First-principles data

Crystal  Space group  Theory  Result
KPbPu2Cl8  Pmmm  r2SCAN+rVV10  shortest Pu–Cl distance 2.86 Å; shortest Pb–Cl distance 2.97 Å; shortest K–Cl distance 3.08 Å
YWN3  Pm  r²SCAN  shortest W–N distance 1.78 Å; shortest Y–N distance 2.27 Å
V6FeCo  P4/mmm  r²SCAN  shortest V–Co distance 2.53 Å; shortest V–Fe distance 2.53 Å; NN V–V separation 2.53 Å
Sc2PtZn  P4/mmm  r²SCAN  shortest Sc–Pt distance 2.85 Å; shortest Sc–Zn distance 2.85 Å
KTcP  P4/nmm  r2SCAN+rVV10  shortest Tc–P distance 2.38 Å; shortest K–P distance 3.26 Å
Mn4FeAl5  P4/mmm  r²SCAN  shortest Fe–Al distance 2.62 Å; shortest Mn–Al distance 2.65 Å
Ni3Ir  Pmmn  r²SCAN  NN Ni–Ni separation 2.52 Å; shortest Ni–Ir distance 2.53 Å
CaMg5Sn6  C2/m  r²SCAN  shortest Mg–Sn distance 2.93 Å; shortest Ca–Sn distance 3.21 Å